DFT results

Task: estimate the HSE12s result for KLiBe2As2 (space group P-3m1, #164) (with the lattice vectors of KLiBe2P2).
Answer: calculated electronic band gap 1.73 eV

Task: estimate the SevenNet-l3i5+D3(BJ) (machine-learned potential) result for Rb2AgNbO4 (space group I-42m, #121) (with the lattice vectors of Rb2KNbO4).
Answer: lowest ω_opt(Γ) (< 0 if imaginary) -97.83 cm⁻¹

Q: What does HSE06 hybrid DFT give for Nb4Mo3Pt (space group Pmmm, #47) (biaxially strained by +3% in the (001) plane)?
A: The lowest ω_opt(Γ) (< 0 if imaginary) is 77.50 cm⁻¹.

Task: estimate the DFT (PBEsol) result for NaSeO4 (space group P-1, #2).
Answer: mass per unit volume 3.190 g/cc, mean NN distance 1.725 Å, a-axis length 5.048 Å, lattice parameter b 5.824 Å, lattice parameter c 6.294 Å and average nearest-neighbor distance at the 6-coordinate Na site 2.440 Å

Q: What does DFT (PBEsol) give for AgCu2AsTe4 (space group I-42m, #121) (+1.6% biaxial strain in (001), no Poisson relaxation)?
A: The lowest ω_opt(Γ) (< 0 if imaginary) is 40.08 cm⁻¹.

Task: estimate the SevenNet-0 (machine-learned potential) result for Ba2Ir2Zn (space group R-3m) (remark: doubtful: it relaxed to a cell whose proportions differ from the given one's by over 8%).
Answer: heat of formation -0.33 eV per atom

Q: What does PBE0 give for Cd6SSe2Te3 (space group P3m1, #156)?
A: The calculated electronic band gap is 1.59 eV.

Task: estimate the r2SCAN meta-GGA result for Bi4Se3O4 (space group Amm2, #38).
Answer: atomic volume 19.8 A^3/atom